Computed values

shorted FeCAP made of (001)-oriented Pca21 Hf₀.₅Zr₀.₅O₂ and (111)-oriented, titanium-terminated TiN electrodes, 8 cation planes thick, ordered alloy, rock-salt TiN strained to fit the film, abrupt single-domain model, polarization counted from cubic fluorite, with V in place of all the outermost cations and 1/2 O added for each outermost cation at its top interface, polarized toward the top interface by PBEsol with a finer k-mesh on r2SCAN+rVV10 geometries (remark: the same calculation in HSE06 missed its lab check; sensitive to spin) => electron barrier (interface that the polarization points away from) 0.87 eV, electron barrier (interface that the polarization points toward) 1.66 eV, hole barrier (interface that the polarization points away from) 3.19 eV, hole barrier (interface that the polarization points toward) 2.40 eV
(001) slab of HfO₂ in the monoclinic P21/c phase between shorted Ru(0001) capacitor plates, 8 cation planes thick, clamped to the polar phase's lattice, twofold axis a along the polar phase's long axis, hcp Ru strained to fit the film, abrupt single-domain model by PBEsol on r2SCAN+rVV10 geometries (remark: the same calculation in HSE06 missed its lab check; the electrode is strained by up to 6.4%) => electron barrier (mean of both interfaces) 1.19 eV, hole barrier (mean of both interfaces) 2.85 eV
(0001)-oriented wurtzite Al₀.₆₇Sc₀.₃₃N between shorted (110)-oriented molybdenum electrodes, 8 cation planes thick, ordered alloy with zigzag chains of the rarer cation, bcc Mo strained to fit the film, single domain, with Si in place of all the outermost cations at its top interface, polarized toward the top interface by TASK on r2SCAN+rVV10 geometries (remark: the same calculation in HSE06 missed its lab check) => electron barrier (interface that the polarization points away from) 1.36 eV, electron barrier (interface that the polarization points toward) 2.50 eV, hole barrier (interface that the polarization points away from) 2.66 eV, hole barrier (interface that the polarization points toward) 1.52 eV
tetragonal-phase (P4mm) PbTiO₃(001) with SrO-terminated SrRuO₃(001) top and bottom contacts shorted together, 17 cation planes thick, ending in TiO2, cubic perovskite SrRuO3 strained to fit the film, abrupt single-domain model, with Nb in place of all the outermost cations at its top interface, polarized away from the top interface, reached by spontaneous reversal from the opposite polarity by PBEsol with a finer k-mesh on r2SCAN+rVV10 geometries (remark: the same calculation in HSE06 missed its lab check; sensitive to the k-mesh; carriers spilled into the film in r2SCAN+rVV10, so barriers and fields reflect a pinned band edge, not the interface; electrons in the film probably pin an interface's barrier) => electron barrier (interface that the polarization points away from) 0.38 eV, electron barrier (interface that the polarization points toward) -0.30 eV, hole barrier (interface that the polarization points away from) 1.28 eV, hole barrier (interface that the polarization points toward) 1.96 eV
a shorted capacitor of polar (Pca21) Hf0.5Zr0.5O2 (001) between Mo(110) electrodes, 8 cation planes thick, ordered alloy, bcc Mo strained to fit the film, abrupt single-domain model, polarization counted from cubic fluorite, with Ti in place of all the outermost cations at its top interface, polarized toward the top interface by PBEsol with a finer k-mesh on r2SCAN+rVV10 geometries (remark: the same calculation in HSE06 missed its lab check) => electron barrier (interface that the polarization points toward) 1.90 eV